At the r2SCAN+U level, EuCu₃Mn₄O₁₂ (Im3̄, No. 204) (remark: metallic, and in good metals electrons carry most of the heat) shows a B/G of 2.09, a compressional wave velocity of 7.33 km/s, a S-wave velocity V_S of 3.96 km/s, an average sound speed v_avg of 4.42 km/s, a Debye temperature T_D of 619 K and a theoretical minimum κ_L of 1.9 W/(m K).
At the r2SCAN+rVV10 level, Cs₂RbSb₂Br₉ (P3̄m1, No. 164) shows a B/G of 1.91, a compressional wave velocity of 2.50 km/s, a S-wave velocity V_S of 1.39 km/s, an average sound speed v_avg of 1.55 km/s, a Debye temperature T_D of 139 K and a theoretical minimum κ_L of 0.27 W/(m K).
At the r2SCAN level, Y₂Ni₃ZnGe₄ (P4̄m2, No. 115) (remark: metallic, and in good metals electrons carry most of the heat) shows a B/G of 2.18, a compressional wave velocity of 5.21 km/s, a S-wave velocity V_S of 2.78 km/s, an average sound speed v_avg of 3.10 km/s, a Debye temperature T_D of 365 K and a theoretical minimum κ_L of 0.93 W/(m K).
According to r2SCAN+rVV10, Ba3Nb2S7 (I4/mmm) (remark: metallic, and in good metals electrons carry most of the heat) has a B/G of 2.02, a compressional wave velocity of 5.25 km/s, a S-wave velocity V_S of 2.87 km/s, an average sound speed v_avg of 3.20 km/s, a Debye temperature T_D of 327 K and a theoretical minimum κ_L of 0.72 W/(m K).
At the r2SCAN level, MgInSn₆ (P4/mmm, No. 123) (remark: metallic, and in good metals electrons carry most of the heat) shows a B/G of 7.72, a compressional wave velocity of 2.94 km/s, a S-wave velocity V_S of 0.98 km/s, an average sound speed v_avg of 1.11 km/s, a Debye temperature T_D of 111 K and a theoretical minimum κ_L of 0.31 W/(m K).
According to r2SCAN, MgAg₃Al₂ (P6₃/mmc, No. 194) (remark: metallic, and in good metals electrons carry most of the heat) has a B/G of 4.13, a compressional wave velocity of 4.10 km/s, a S-wave velocity V_S of 1.75 km/s, an average sound speed v_avg of 1.98 km/s, a Debye temperature T_D of 229 K and a theoretical minimum κ_L of 0.64 W/(m K).
According to r2SCAN, BaCa₅Au₆ (P2/m, No. 10) (remark: metallic, and in good metals electrons carry most of the heat) has a B/G of 2.63, a compressional wave velocity of 2.99 km/s, a S-wave velocity V_S of 1.50 km/s, an average sound speed v_avg of 1.69 km/s, a Debye temperature T_D of 172 K and a theoretical minimum κ_L of 0.39 W/(m K).
According to r2SCAN, ErNi2B2C (I4/mmm) (remark: metallic, and in good metals electrons carry most of the heat) has a B/G of 2.43, a compressional wave velocity of 6.10 km/s, a S-wave velocity V_S of 3.15 km/s, an average sound speed v_avg of 3.52 km/s, a Debye temperature T_D of 478 K and a theoretical minimum κ_L of 1.4 W/(m K).